{"formula": "α-cristobalite SiO₂(101) with 4.9 single Si-OH groups per nm²", "case": "reaction Mg-O-H* + HfCl4 → Mg-O-HfCl3* + HCl (next cycle's ligand exchange; following O-H* + MgCp2 → O-Mg(C5H5)* + CpH and then O-Mg(C5H5)* + H2O → O-Mg(OH)* + CpH; the grafted Mg is bonded to two O and one OH of the surface), periodic surface cell, 1.63 nm²", "xc": "r2SCAN+rVV10", "remark": "other bonds change too; the reference surface relaxed to a lower form", "d(Hf-O) of the new bond, product [Å]": 1.82}
{"formula": "polar orthorhombic (Pca21) ZrO₂ with Ba on 3.12% of the cation sites and compensating vacancies on 1.56% of the O sites", "case": "zero stress, single Zr₃₁BaO₆₃ SQS cell, homogeneous polarization switching with polar and spacer layers interchanged", "xc": "DFT-r2SCAN", "remark": "not checked against measurements", "ferroelectric switching barrier [meV per formula unit]": 48.9, "total energy change on polarization reversal with the dopant configuration frozen [meV per formula unit]": 25.9, "½ΔP on switching, c-axis component [μC/cm²]": 46.2}
{"formula": "InGaZnO₄ in a low-density amorphous state at 4.75 g/cm³", "case": "Ga atom (bonded to 4 O; 3.16 Å from the defect) at an O vacancy holding one H (charge -1; as H on metal; the missing O was bonded to 2 In, 1 Ga and 1 Zn; nearest metals Zn at 2.1 Å, Ga at 2.2 Å, In at 2.6 Å, Ga at 3.2 Å and In at 3.2 Å)", "xc": "DFT-r2SCAN", "remark": "such values missed their lab check; a learned potential made the glass; it may ionize in a larger cell; metals trap two of the electrons, and in HSE06 such forms are almost never as stable as charge +1; includes a lasting rearrangement of the glass", "C_Q(⁷¹Ga) [MHz]": -17.5, "EFG tensor asymmetry": 0.11}
{"formula": "4H-SiC", "case": "Hᵢ, 4H polytype, charge +1, atom: C with 1 H at 1.11 Å and 4 Si at 1.94 to 2.01 Å, 1.1 Å from the defect", "xc": "r2SCAN ΔSCF", "remark": "such values missed their lab check", "initial-state contribution to the C 1s core-level shift relative to the same site in the perfect crystal [eV]": 1.63, "screening contribution to the C 1s binding-energy shift with respect to the corresponding site in the pristine crystal [eV]": 0.00}